DFT results

Task: estimate the rev-vdW-DF2 result for the band of the N-C stretch of CH2 bonded to C and N (mixed with the N-C stretch of CH3 bonded to N; skeletal bend at Hf bonded to five N; 2 modes per cell) at the reacting site after the step N-H* + Hf(NEtMe)4 → N-Hf(NEtMe)3* + HNEtMe on α-cristobalite SiO2(101) surface with 4.9 NH2/nm² (A_cell = 1.6 nm²) (remark: such values missed their lab check in r2SCAN+rVV10; one of several forms of this termination; the product may have lower forms).
Answer: intensity-weighted mean harmonic frequency 1145 cm⁻¹

Task: estimate the r2SCAN+rVV10 result for Y in place of Al at the 180° domain wall on (10-10) in wurtzite AlN (the zigzag inversion boundary IDB*, at +4% biaxial strain across the polar axis, charge 0, one defect per 94 Å² of wall) (remark: not checked against measurements).
Answer: defect–domain-wall binding energy (positive = attractive) 0.195 eV and energy difference between the two domains (absolute value) 0.000 eV

Task: estimate the harmonic transition-state theory on optB88-vdW//rev-vdW-DF2 result for *CHC → *C2 + *H over Mo(110) (remark: the same calculation in rev-vdW-DF2 missed its lab check on barriers).
Answer: log10(k_f/s⁻¹) at 200 °C 3.3, log10(k_f/s⁻¹) at 300 °C 5.1, log10(k_f/s⁻¹) at 400 °C 6.3 and log10 k_b (s⁻¹ per site, unit coverages) at 300 °C 3.0

Task: estimate the ωB97M-V//ωB97X-D3(BJ) result for the dissociation of gaseous CFClBrI⁺ into CFClI and Br⁺ (remark: not checked against measurements).
Answer: 0 K dissociation energy 4.43 eV

Task: estimate the DFT (r2SCAN) result for an O atom (neighbours In at 2.14 Å (which has 6 O), In at 2.21 Å (5 O), In at 2.27 Å (5 O), In at 2.36 Å (5 O); 1.92 Å from the defect) at an O vacancy (charge +2; the missing O was bonded to 2 In and 1 Zn; nearest metals In at 1.9 Å, Zn at 2.0 Å, In at 2.2 Å, In at 3.0 Å and In at 3.2 Å) in indium zinc oxide (amorphous, 5 In per 1 Zn) (remark: such values missed their lab check; a learned potential made the glass; the structure isn't a minimum in HSE06).
Answer: ¹⁷O quadrupole coupling C_Q (eQV_zz/h) -1.67 MHz and asymmetry parameter of the nuclear quadrupole interaction 0.30

Task: estimate the HSE06 on r2SCAN geometries result for an O atom (bonded to 3 In and 1 Zn at 2.01 to 2.27 Å) in amorphous In-Ga-Zn-O (In:Ga:Zn = 2:3:1) (defect-free, melt-quenched sample 1) (remark: such values missed their lab check; a learned potential made the glass).
Answer: ¹⁷O quadrupole coupling C_Q (eQV_zz/h) -1.89 MHz

Task: estimate the HSE06 on r2SCAN+rVV10 geometries result for B-doped layered hexagonal Al0.75Sc0.25N (8.33% of cation sites, layers held flat) (on a wurtzite-phase (0001) template at -2% epitaxial strain, single quasirandom Al32Sc12B4N48 supercell) (remark: this method missed its lab check).
Answer: computed bandgap energy (counting any defect levels) 3.23 eV

Q: What does scalar-relativistic CCSD(T) give for an isolated pair of neutral Y and Pt atoms (lowest electronic state found, spin-unrestricted) (remark: unlike r2SCAN's)?
A: The twice the total spin projection (2S_z) at 0.4 Å is 1 and the twice the total spin projection (2S_z) at 0.8 Å is 1.

Q: What does DFT (r2SCAN) give for a Zn atom (bonded to 4 O; 2.47 Å from the defect) at interstitial H (charge -1; as a hydroxyl; nearest metals Zn at 2.5 Å, In at 2.8 Å, Ga at 2.9 Å, In at 2.9 Å and Ga at 3.5 Å) in low-density amorphous InGaZnO4 (4.75 g/cm³) (remark: such values missed their lab check; a learned potential made the glass; it may ionize in a larger cell; metals trap two of the electrons, and in HSE06 such forms are almost never as stable as charge +1; includes a lasting rearrangement of the glass)?
A: The ⁶⁷Zn C_Q is -12.6 MHz and the asymmetry parameter of the nuclear quadrupole interaction is 0.53.

Task: estimate the RPBE on rescaled PBEsol geometries result for the (201) surface of NiAl in Pm-3m (unreconstructed, vicinal to Al-ended (100), lowest-energy edge termination in PBEsol at midway chemical potentials, whose least coordinated atom is Al with 8 neighbours, with 0.5 fewer Al atoms per period than the crystal and its terraces would have) (remark: not checked against measurements).
Answer: surface energy γ (chemical potentials midway between the pure elements' limits) 1.66 J m-2

Q: What does ωB97M-V//ωB97X-D3(BJ) give for the unimolecular decomposition GaBr3(C2H4)⁻ → C2H4 + GaBr3⁻ in vacuum (remark: not checked against measurements)?
A: The 0 K dissociation energy is 0.45 eV.

Q: What does PBEsol ΔSCF on r2SCAN+rVV10 geometries give for a surface Si atom (bonded to 3 N, and to C of the adsorbate; 0.3 Å below the adsorbate-free surface's top heavy atom) beside the adsorbed product of the step SiMe3(NMe2) → SiMe3* + NMe2* on β-Si3N4 (0001) surface without adsorbates (surface coverage 0.67 nm⁻²) (remark: its lab check passed, but had no case like this; the surface is metastable, as it has a lower form; the product may have lower forms)?
A: The Si 2p3/2 BE (vs. E_vac of the adsorbate-free surface, one-point calibration to experiment) is 107.17 eV and the Si 2p3/2 binding energy shift relative to the substrate peak is 0.44 eV.

Q: What does TASK on r2SCAN geometries give for crystalline InGaZnO4 (R3m) containing 7.7×10²⁰ cm⁻³ of substitutional H on 1.56% of the O positions (crystal with Ga and Zn in separate layers, periodic array of neutral dopants, site beside 1 Ga and 3 Zn, at the undoped r2SCAN lattice, no spin-orbit coupling) (remark: not checked against measurements)?
A: The number of free electrons donated by each dopant atom is 1.

Task: estimate the HSE06 on r2SCAN+rVV10 geometries result for wurtzite Al0.75Sc0.25N with Y on 16.7% of the cation sites ((0001) film at +3% biaxial strain, one quasi-random Al28Sc12Y8N48 cell, lowest unconstrained path found for polarization reversal in 48 formula units).
Answer: computed bandgap energy (at the transition state) 3.40 eV

Task: estimate the r2SCAN+rVV10 result for Ir_W in tungstenite (WS2) in P6_3/mmc, no. 194 (remark: the spin is unsure).
Answer: number of unpaired electrons in the +1 charge state 0.0, number of unpaired electrons in the 0 charge state 1, number of unpaired electrons in the -1 charge state 0.0 and μ_Ir in the PAW sphere at defect charge state q = 0 0.15 μB

Task: estimate the r2SCAN-D4//ωB97X-D3(BJ) result for the gas-phase ion-pair formation e⁻ + NiF(dmamp) → Ni(dmamp)⁺ + F⁻ + e⁻ (dmamp: 1-dimethylamino-2-methyl-2-propoxo) (remark: not checked against measurements).
Answer: thermochemical reaction threshold ΔE(0 K) 8.32 eV